DFT results

trigonal AlGa₂P₃ (P3m1) by WC -> calculated width of the largest electronic gap close to E_F 1.448 eV, calculated energy separation between the highest filled and lowest empty states 1.448 eV
K4NaCl5 (C2/m), (100) surface, 6.4 Å film by LDA -> electron affinity (EA) 1.6 eV